First-principles data

1. AgPdHf<sub>2</sub> (Fm-3m): DFT (PBEsol) lowest optical phonon at the zone centre (negative if imaginary) 66.00 cm⁻¹
2. PtWZr<sub>6</sub> (I4/mmm), -1.6% uniaxial strain along [110]: hybrid DFT (HSE06) lowest optical phonon at the zone centre (negative if imaginary) 103.9 cm⁻¹
3. GaAlZn<sub>3</sub>CdNa<sub>2</sub>S<sub>8</sub> (P1), on the lattice of Ag2CdZn3AlGaS8: DFT (PBEsol) lowest optical phonon at the zone centre (negative if imaginary) 46.18 cm⁻¹, mean electronic relative permittivity 5.212, long-wavelength refractive index (mean over directions) 2.283
4. In2NP (P3m1), +1.5% biaxial strain in the (0001) plane: DFT (r2SCAN) lowest optical phonon at the zone centre (negative if imaginary) 43.82 cm⁻¹
5. Sn<sub>2</sub>InLiO<sub>6</sub> (R3): SevenNet-0+D3(BJ) (machine-learned potential) lowest optical phonon at the zone centre (negative if imaginary) 137.7 cm⁻¹
6. Sc2Ge2S7 (C2/m): DFT (PBEsol) lowest optical phonon at the zone centre (negative if imaginary) -178.9 cm⁻¹
7. W<sub>2</sub>CSi (Pmm2): DFT (PBEsol) lowest optical phonon at the zone centre (negative if imaginary) 106.6 cm⁻¹
8. PdGeS<sub>4</sub> (P2/m), at 4 GPa: r2SCAN+rVV10 lowest optical phonon at the zone centre (negative if imaginary) 128.6 cm⁻¹
9. TeO<sub>2</sub> (Fdd2): DFT (r2SCAN) lowest optical phonon at the zone centre (negative if imaginary) 143.8 cm⁻¹, mean lattice thermal conductivity at 300 K 7.169 W/(m K), mean lattice thermal conductivity at 300 K with a single isotope of each element 7.232 W/(m K) [measured: TeO2 (paratellurite, P41212): thermal conductivity 3 W/(m K) (single crystal)]
10. ZrTa2C (Cmmm), +2% biaxial strain in the (001) plane, other dimensions held: hybrid DFT (HSE06) lowest optical phonon at the zone centre (negative if imaginary) 119.1 cm⁻¹
11. MgYScHfO6 (R3), -3.6% biaxial strain in the (0001) plane: DFT (r2SCAN) lowest optical phonon at the zone centre (negative if imaginary) 149.7 cm⁻¹, mean electronic relative permittivity 3.991, long-wavelength refractive index (mean over directions) 1.998, birefringence (extraordinary less ordinary index) -0.010
12. VPd (Pmma): DFT (PBEsol) lowest optical phonon at the zone centre (negative if imaginary) 83.52 cm⁻¹